DFT results

LaNiAuGe2 in I-4m2 by r2SCAN meta-GGA -> lanthanum electric field gradient (Vzz) -0.01 ×10²¹ V/m², gold electric field gradient (Vzz) -1.20 ×10²¹ V/m²
La4PtAg3 in P4/mmm by r2SCAN meta-GGA -> platinum electric field gradient (Vzz) -2.57 ×10²¹ V/m², η of the EFG at Pt 0.00
LaGd2Mg3Ir2Pt in Amm2 by r2SCAN meta-GGA -> platinum electric field gradient (Vzz) 7.52 ×10²¹ V/m², η of the EFG at Pt 0.62
Hf2TaIr in P4/mmm by r2SCAN meta-GGA -> hafnium electric field gradient (Vzz) 2.32 ×10²¹ V/m², magnitude of CQ(Hf) 189 MHz, highest zero-field quadrupole resonance frequency of the Hf nuclei 40.6 MHz
BaHgBe2F8 in C2/m by r2SCAN meta-GGA -> mercury electric field gradient (Vzz) -19.6 ×10²¹ V/m², η of the EFG at Hg 0.63
Sr2IrPtAl4 in Amm2 by r2SCAN meta-GGA -> iridium electric field gradient (Vzz) 23.3 ×10²¹ V/m², η of the EFG at Ir 0.10, magnitude of CQ(Ir) 460 MHz, highest zero-field quadrupole resonance frequency of the Ir nuclei 231 MHz, platinum electric field gradient (Vzz) 21.9 ×10²¹ V/m², η of the EFG at Pt 0.35
Pd5AuBi2 in Pmma by r2SCAN meta-GGA -> gold electric field gradient (Vzz) 1.60 ×10²¹ V/m², η of the EFG at Au 0.28, magnitude of CQ(Au) 21.2 MHz, highest zero-field quadrupole resonance frequency of the Au nuclei 10.7 MHz
AgAu2Sn6 in C2/m by r2SCAN meta-GGA -> gold electric field gradient (Vzz) 1.93 ×10²¹ V/m², η of the EFG at Au 0.43, magnitude of CQ(Au) 25.6 MHz, highest zero-field quadrupole resonance frequency of the Au nuclei 13.2 MHz
VCrNiIr in Pmmm by r2SCAN meta-GGA -> iridium electric field gradient (Vzz) -4.98 ×10²¹ V/m², η of the EFG at Ir 0.48, magnitude of CQ(Ir) 98.2 MHz, highest zero-field quadrupole resonance frequency of the Ir nuclei 50.9 MHz
BaLaAuTe2S in Cmcm by r2SCAN+rVV10 -> gold electric field gradient (Vzz) -7.02 ×10²¹ V/m², η of the EFG at Au 0.13, magnitude of CQ(Au) 92.9 MHz, highest zero-field quadrupole resonance frequency of the Au nuclei 46.6 MHz
FeNiPt2 in I4/mmm by r2SCAN meta-GGA -> platinum electric field gradient (Vzz) 6.96 ×10²¹ V/m², η of the EFG at Pt 0.00
In6IrCl10 in P-1 by r2SCAN+rVV10 -> iridium electric field gradient (Vzz) 29.2 ×10²¹ V/m², η of the EFG at Ir 0.11, magnitude of CQ(Ir) 577 MHz, highest zero-field quadrupole resonance frequency of the Ir nuclei 289 MHz
Mg3PtIn in Pmmn by r2SCAN meta-GGA -> platinum electric field gradient (Vzz) 7.50 ×10²¹ V/m², η of the EFG at Pt 0.81
Mn2AuN in P21/m by r2SCAN meta-GGA -> gold electric field gradient (Vzz) 6.78 ×10²¹ V/m², η of the EFG at Au 0.44, magnitude of CQ(Au) 89.6 MHz, highest zero-field quadrupole resonance frequency of the Au nuclei 46.2 MHz
Ni5RhPt4 in P4/mmm by r2SCAN meta-GGA -> rhodium electric field gradient (Vzz) -0.21 ×10²¹ V/m², η of the EFG at Rh 0.00
BaPtCuZn in R3m by r2SCAN meta-GGA -> platinum electric field gradient (Vzz) 27.4 ×10²¹ V/m², η of the EFG at Pt 0.00